{"formula": "C impurity atom in an interstitial site of the asymmetric 33.6° Σ33 (-2 -13 5)/(-3 -3 2) GB in bcc Mo", "case": "site ranked 24 of 76 by stability with a machine-learned interatomic potential (1 = most stable), 0.72 solute atoms/nm²", "xc": "PBEsol + Landauer transport", "remark": "the same calculation in r2SCAN missed its lab check on pure metals' clean boundaries", "additional specific resistance due to the solute [fΩ m²]": 0.062, "RA [fΩ m²]": 0.875, "average probability that an electron coming from the (-2 -13 5) grain is reflected [%]": 52.7, "average probability that an electron coming from the (-3 -3 2) grain is reflected [%]": 51.9, "conductance per area from the Landauer formula [×10¹⁵ S/m²]": 0.5982}
{"formula": "4H-SiC", "case": "Cl-vacancy pair (Cl_C–V_Si), 4H polytype, charge 0, spin 1/2, on the hexagonal site of C and the quasi-cubic site of Si, about C1 symmetry, nucleus: C with 4 Si at 1.87 to 1.90 Å, 2.93 Å from the atom with the most spin", "xc": "r²SCAN on HSE06 geometries", "local spin population from Voronoi analysis [electrons]": 0.029}
{"formula": "CH3CH(CH3)O* dissociation into CH3C(CH3)O* and H* on the Si-terminated C49-TiSi2(021) surface (a < c < b)", "xc": "harmonic transition-state theory on RPBE//rev-vdW-DF2", "log10 of the rate constant of the forward reaction in s⁻¹ at 200 °C": -1.9, "log10 of the rate constant of the forward reaction in s⁻¹ at 300 °C": 0.7, "log10 of the rate constant of the forward reaction in s⁻¹ at 400 °C": 2.6}
{"formula": "pristine MgO (100) facet", "case": "N atom (in C2H6N; bonded to 2 C, and to Mg of the surface) of the adsorbed product of the step SiMe3(NMe2) → SiMe3* + NMe2*, surface concentration Γ = 0.71 nm⁻²", "xc": "HSE06 ΔSCF on r²SCAN+rVV10 geometries", "remark": "its lab check passed, but had no case like this; the product may have lower forms", "N 1s XPS peak position on a binding-energy scale zeroed at the adsorbate-free surface's vacuum level and calibrated with one measured line [eV]": 400.40}
{"formula": "monoclinic ZrO2", "case": "F-on-O substitution, O site with CN = 3, q = +1, defect conc. 1E20/cm3, excl. free-carrier scattering, direction-averaged", "xc": "HSE06 (partly with r²SCAN force constants) + T-matrix and Boltzmann transport", "remark": "the same calculation in r2SCAN missed its lab check on dopants that give free carriers; the defect's scattering is probably a little low; the host's anharmonic force constants fit less well than usual", "κL at 200 K [W/m-K]": 17.4, "κL at 400 K [W/m-K]": 8.01, "κL at 600 K [W/m-K]": 5.52}
{"formula": "Ia-3 phase of In2O3 in which tantalum substitutes for 6.25% of the indium atoms (1.9×10²¹ dopants per cm³)", "case": "charge-neutral periodic doping, site bonded to 6 oxygen atoms, cell fixed to the undoped r2SCAN lattice, dopant site symmetry 2, no spin-orbit interaction", "xc": "HSE06 on r²SCAN geometries", "remark": "not checked against measurements; another form is close in energy, and other methods may prefer it", "energy shift upon doping of the lowest component of the split valence band maximum [eV]": -0.229, "share of the valence-band-edge spectral weight in the lowest split level [%]": 51, "dopant-induced energy shift of the second-lowest-lying state split from the valence-band edge [eV]": -0.100, "spectral weight of the second-lowest sublevel of the split valence band edge [%]": 28}
{"formula": "bare NiAl(110)", "case": "C atom (bonded to 3 H and N; one of 6 alike) of intact adsorbed HfCp(NMe2)3, coverage 1.08 per nm²", "xc": "r²SCAN+rVV10", "minimum C–H bond length [angstrom]": 1.09, "longest C-H bond distance [angstrom]": 1.10, "d_C-N [angstrom]": 1.48, "vertical distance above the highest heavy atom of the adsorbate-free surface [angstrom]": 3.1}
{"formula": "amorphous Al2O3 surface with an OH density of 7.2 nm⁻²", "case": "reaction OH* + OctPO3H2 → C8H18O3P* + H2O (OctPO3H2 = octylphosphonic acid), surface cell area 2.22 nm², p = 10 Pa", "xc": "transition-state theory on HSE06-D3(BJ)//r²SCAN+rVV10", "remark": "r2SCAN+rVV10 missed its lab check on sticking probabilities; includes a surface proton's move; no saddle was found; one patch of a glass that a learned potential made; other bonds change too; the path is probably at a poor site; the slab has a lower form; with estimated vibrations", "log10 of the net rate per site in s⁻¹ at 150 °C, ignoring competing reactions": -1.5, "log10 of the net rate per site in s⁻¹ at 250 °C, ignoring competing reactions": 1.7, "log10 of the net rate per site in s⁻¹ at 350 °C, ignoring competing reactions": 3.5, "log10 of the net rate per site in s⁻¹ at 450 °C, ignoring competing reactions": 4.1}
{"formula": "a free-standing (010) film of 6 cation layers cut from monoclinic (P21/c) Hf0.5Zr0.5O2", "case": "Hf and Zr in alternate planes, bare", "xc": "r²SCAN+rVV10", "remark": "the same calculation in HSE06 missed its lab check; the k-mesh can miss a band edge", "bulk-referenced ionization potential (average of the two surfaces) [eV]": 8.16}
{"formula": "monoclinic HfO2", "sg": "P21/c", "case": "interstitial C, net spin 1 μB at charge -3 and 0 μB at charge -4, in a metastable form at charge -3", "xc": "r2SCAN meta-GGA", "remark": "one charge is never the lowest (negative U); the same atoms are lower as another defect; such values missed their lab check", "reorganization energy in charge state -3, from the optimized geometry of charge state -4 [eV]": 1.14, "Huang–Rhys factor in charge state -3, starting from the geometry of charge state -4": 43, "effective vibrational quantum ħΩ at charge -3 along the generalized coordinate Q between charge states -3 and -4 [meV]": 22, "reorganization energy in charge state -4, from the optimized geometry of charge state -3 [eV]": 1.27, "Huang–Rhys factor in charge state -4, starting from the geometry of charge state -3": 45, "effective vibrational quantum ħΩ at charge -4 along the generalized coordinate Q between charge states -3 and -4 [meV]": 24}
{"formula": "the reactant complex of the gas-phase oxidative addition Ru(CO)3 + H2O → RuH(OH)(CO)3", "case": "singlet", "xc": "PBE0-D3(BJ)//ωB97X-D3(BJ)", "remark": "not checked against measurements", "298 K enthalpy referenced to the isolated reactants [kJ mol⁻¹]": -92.4}
{"formula": "the gas-phase reaction HfI4 + B(OH)(OSiH3)2 → Hf(OB(OSiH3)2)I3 + HI", "case": "second reactant: a molecular model of boron's hydroxyl; surface modeled: silica", "xc": "ωB97M-V//ωB97X-D3(BJ)", "remark": "not checked against measurements; another of the model's groups binds in the highest saddle, which may lie too low", "enthalpic barrier at 298 K from infinitely separated reactants along the singlet reaction path [kJ mol⁻¹]": 1.9}
{"formula": "Zr3Al", "sg": "Pm-3m, no. 221", "case": "off-stoichiometric, +0.2 at.% Zr", "xc": "PBEsol + dilute-defect thermodynamics", "remark": "the same calculation in r2SCAN missed its lab check on diffusion in compounds; a lower path may exist", "Q_eff for diffusion via divacancies at 300 °C, E_f + Em [eV]": 5.52}
{"formula": "tetragonal (P42/nmc) ZrO2 with Se on 1.56% of the anion sites", "case": "σ = 0, Zr32O63Se supercell", "xc": "r²SCAN+rVV10", "remark": "not checked against measurements; the tetragonal cell is distorted, and is tetragonal only on average", "smallest pseudocubic lattice constant [angstrom]": 5.118, "second-longest pseudocubic lattice parameter [angstrom]": 5.119, "longest pseudocubic lattice parameter [angstrom]": 5.264}
{"formula": "[Zr(HPO4)(H2PO4)(OH)(H2O)4]⁰(aq)", "case": "pentagonal bipyramidal, singlet, ligand bound by 2 phosphoryl O, protonated at phosphoryl O ×3; ligand, in any protonation state: phosphate", "xc": "ωB97M-V/SMD//B3LYP-D4 with no outer waters", "HOMO energy level (E_HOMO) [eV]": -10.203, "ε_LUMO (orbital may be diffuse) [eV]": 0.523, "continuum solvation energy [kJ mol⁻¹]": -333.4, "molecular electric dipole moment [D]": 23.89}
{"formula": "clean ruthenium (0001) surface", "case": "reaction [C5H14NSi]* + Ta(NMe2)5 → NMe2* + [C5H14NSi]Ta(NMe2)4* (Ta(NMe2)5 = pentakis(dimethylamido)tantalum) at a full inhibitor layer of (dimethylamino)trimethylsilane (bound by SiMe3(NMe2) → SiC5H14N* + ½ H2; 1.9 per nm²), less one molecule per cell,, surface cell area 1.57 nm², p = 10 Pa", "xc": "transition-state theory on r²SCAN+rVV10", "remark": "not checked against measurements; from a constrained structure, not a true saddle; with estimated vibrations", "log10 of the prefactor of the reaction from the adsorbed state in s⁻¹ at 250 °C": 9.0, "base-10 logarithm of the unimolecular rate constant from the adsorbed state in s⁻¹ at 250 °C": -22.6}
{"formula": "anatase TiO2 with 1 Sr for Ti and 2 F for O in 8 formula units", "case": "lowest arrangement found, stress-free, space group P-42m", "xc": "DD-PBE0 on r²SCAN+rVV10 geometries", "remark": "not checked against measurements", "calculated band gap [eV]": 3.74}
{"formula": "dehydrated a-SiO2 (strained, exposed Si sites, 1.4 free OH nm⁻²)", "case": "N atom (in C9H17N2Zr; bonded to 2 C and Zr; N-C 1.44 to 1.45 Å, N-Zr 2.05 Å) of reacted ZrCp(NMe2)3 (split into C9H17N2Zr (on O) and C2H6N (on Si)), surface concentration Γ = 0.69 nm⁻²", "xc": "r²SCAN ΔSCF on r²SCAN+rVV10 geometries", "remark": "its lab check passed, but had no case like this; one small patch, and a learned potential made the glass; the surface is metastable, as it has a lower form; other products may be lower", "N 1s XPS peak position on a binding-energy scale zeroed at the adsorbate-free surface's vacuum level and calibrated with one measured line [eV]": 402.90}
{"formula": "O vacancy near the interface of HfO2/SiO2 on Si(110)", "case": "3.5 Å into the amorphous HfO2 from interface 2, the first interface of SiO2 with HfO2, at a site bonded to 3 Hf, Fermi level at the VBM of Si, against O2 molecules", "xc": "HSE06 hybrid DFT", "remark": "one site in one model; a nearby site is lower; a lower state of another sort isn't counted; not checked against measurements", "defect formation energy in charge state 0 [eV]": 6.50}
{"formula": "N on O's site with added F near the interface of amorphous SiO2 on amorphous InGaZnO4 (model 2)", "case": "within non-crystalline InGaZnO4, 1.5 Å from interface no. 1", "xc": "HSE06 hybrid DFT", "remark": "one site in one model", "M_tot (spin) for charge state 0 [μ_B]": 0.00}
{"formula": "amorphous mixed oxide of indium, gallium and zinc in the atomic proportions 4:2:3", "case": "O atom (bonded to 2 In and 2 Zn at 2.09 to 2.14 Å), quenched structure 2, no defects", "xc": "r2SCAN meta-GGA", "remark": "such values missed their lab check; a learned potential made the glass", "electric quadrupole coupling constant C_Q of the O-17 nucleus [MHz]": 2.37, "quadrupole asymmetry parameter η": 0.07}
{"formula": "a shorted capacitor of tetragonal (P4mm) PbTiO3 (001) between Pt(001) electrodes", "case": "13 cation planes thick, ending in TiO2, fcc Pt strained to fit the film, abrupt single-domain model", "xc": "r²SCAN+rVV10", "remark": "not checked against measurements; a band edge is near the Fermi level in r2SCAN+rVV10, so carriers may spill into the film", "out-of-plane electric field in the film (negative when opposite to the polarization) [MV/cm]": -2.2}
{"formula": "amorphous HfSiO4", "case": "reaction Hf-O + NH3 → Hf-NH2 + H-O of one molecule with one Hf-O bond, at one 1.93 Å bond picked for a low transition state, with the attacked Hf bonded to 6 O, and the leaving O to 2 Hf at an angle of 144° to the bond", "xc": "r²SCAN+rVV10", "remark": "a learned potential made the glass; other bonds change too", "zero-point correction ΔE_ZPE for the intact molecule adjacent to the bond before reaction (vs. isolated molecule and pristine glass) [eV]": 0.15}
{"formula": "PSG with a 1:8 P:Si atomic ratio (modeled as Si32P4O74)", "case": "one HF molecule", "xc": "r²SCAN+rVV10", "remark": "not checked against measurements; the glass is a bond-switching model; in some cells a lower path may be missing", "activation energy for permeation, from the gas phase to the top of the easiest path through the glass (median of 5 cells) [eV]": -0.11, "median ZPE-corrected permeation barrier over 5 cells, from the free gas to the highest point of the easiest path through the amorphous network [eV]": -0.04, "energy barrier for diffusion along the easiest path through the glass (highest point minus lowest-energy site, median of 5 supercells) [eV]": 0.69, "median ZPE-corrected diffusion barrier over 5 cells, from the most stable site to the highest point of the easiest path through the amorphous network [eV]": 0.68}
{"formula": "gas-phase reaction AgCl(NH3) → AgCl + NH3", "xc": "a collision-limit estimate on PBE0-D3(BJ)", "remark": "not checked against measurements", "log10 k∞ (s⁻¹), upper bound, 200 °C": 3.5, "log10 k∞ (s⁻¹), upper bound, 300 °C": 5.8, "log10 k∞ (s⁻¹), upper bound, 400 °C": 7.5}
{"formula": "(2×1) Si(100) with H on every dimer atom, one each", "case": "etch step (*Si)2(*SiH)SiH + HBr(g) → (*Si)2(*SiH)SiBr + H2(g) (HBr replacing H), surface area of 1.18 nm² per cell", "xc": "ωB97M-V//r²SCAN+rVV10 with a CCSD(T) cluster correction", "remark": "not checked against measurements", "initial-state adsorption energy E_ads (negative values indicate binding) [eV]": -0.19, "net reaction energy including product desorption, relative to the separated reactants [eV]": -0.87, "energy of the adsorbed product state with respect to the separated reactants [eV]": -0.92, "reaction energy of the product desorption step [eV]": 0.05}
{"formula": "Cu(CH3N(CH3)CH2CH(CH2)O)(dmap) adsorbed on Al-terminated θ-CuAl2(001)", "case": "dmap: 1-dimethylamino-2-propoxide", "xc": "r²SCAN+rVV10//rev-vdW-DF2", "remark": "the same calculation in rev-vdW-DF2 missed its lab check; a bond is so stretched that an adsorbate may be little more than its pieces", "formation energy relative to Cu(s), CH4(g), H2O(g), NH3(g) and H2(g) [eV]": 7.25}
{"formula": "pristine (101) facet of anatase TiO2", "case": "surface Ti atom (bonded to 6 O; 1.4 Å below the surface's top heavy atom; one of 6 alike)", "xc": "r²SCAN ΔSCF on r²SCAN+rVV10 geometries", "remark": "its calibration, in a metal, may not carry over; less sure for a transition metal in a compound", "Ti 2p3/2 binding energy (referenced to the vacuum level, calibrated to one measured line) [eV]": 463.46}
{"formula": "beta-Ga2O3", "case": "interstitial Mo atom", "xc": "HSE06 hybrid DFT", "remark": "a lower state may be missing; less sure for a partly filled d or f shell; the host's gap may be too narrow; this method missed its lab check", "(5+/4+) CTL above the VBM [eV]": 1.32, "(5+/4+) CTL below the CBM [eV]": 2.91, "(4+/3+) CTL above the VBM [eV]": 2.82, "(4+/3+) CTL below the CBM [eV]": 1.40, "(3+/2+) CTL above the VBM [eV]": 3.15, "(3+/2+) CTL below the CBM [eV]": 1.07}
{"formula": "InGaZnO4 in the amorphous phase", "case": "In atom (bonded to 4 O at 2.06 to 2.10 Å), quenched structure 7, no defects", "xc": "r2SCAN meta-GGA", "remark": "such values missed their lab check, which had only other elements; a learned potential made the glass; the sign means little, as η is near 1", "¹¹⁵In quadrupole coupling C_Q (eQV_zz/h) [MHz]": 178, "quadrupole asymmetry parameter η": 0.99}
{"formula": "H_i in a-In-Ga-Zn-O (In:Ga:Zn = 1:3:2)", "case": "168-atom supercell, sample 1, EF at the CBM, referenced to ½H2", "xc": "r2SCAN meta-GGA", "remark": "a learned potential made the glass; the activation energy is too high, to judge by measurements", "combined formation (lowest) and long-range migration energy, E_f + Eb, in the +1 charge state [eV]": 0.42}
{"formula": "amorphous mixed oxide of indium, gallium and zinc in the atomic proportions 5:1:3", "case": "O atom (bonded to 4 In at 2.14 to 2.27 Å), quenched structure 3, no defects", "xc": "r²SCAN with semicore states", "remark": "such values missed their lab check; a learned potential made the glass", "electric quadrupole coupling constant C_Q of the O-17 nucleus [MHz]": 0.52}